Ru2IrSi3 in P4/mmm, (101) surface, 5.6 Å film; GGA-PBEsol; E_surf: 2.1 J m-2
intermetallic MnAl₅(10-10) in P-62m, 16.2 Å thick film; r2SCAN+rVV10; E_surf: 1.6 J m-2
intermetallic Ru₂CoAg(11-20) in P3m1, 8.1 Å thick film; r2SCAN meta-GGA (remark: doubtful); E_surf: 2.2 J m-2
scandium nickel aluminum silicide (Sc₃NiAl₃Si₂) in P-62m, (10-10) surface, 5.7 Å thick film; PET-OMat-S (machine-learned potential); E_surf: 1.4 J m-2